Calculated properties

| compound | space group | functional | resistivity × MFP, worst axis [×10⁻¹⁶ Ω m²] |
|---|---|---|---|
| ScB2C2 | Pbam | r2SCAN | 23.1 |
| CrPt6Cu5 intermetallic | Immm, #71 | r2SCAN | 18.3 |
| ScPt2In7 intermetallic | I4/mmm, #139 | r2SCAN | 21.3 |
| zirconium cobalt gallium hydride Zr6CoGa2H10 | P-62c, #190 | r2SCAN | 116 |